Pd2TlSe3 (space group P-3m1), Al substituting for Tl, 16.7% Al; DFT (r2SCAN); a-axis lattice constant 7.480 Å; lattice parameter c 5.541 Å; average bond length at the dopant site (6 nearest neighbors) 2.753 Å; relative change in mean atomic volume -5.568 %
Zr4NiGa (space group P4/mcc); DFT (r2SCAN); calculated band gap E_g 0.0 eV
HfZrMoZn (space group P4mm), (110) slab, 11.9 Å thick film; HSE12+SOC; calculated band gap E_g 0.0 eV
CaLa2In9 (space group P4/mmm), neutral vacant In site (VIn) (site 4 of 4), 24-atom simulation cell; TM; N(E) within ~0.4 eV of E_F 0.530 states/eV per atom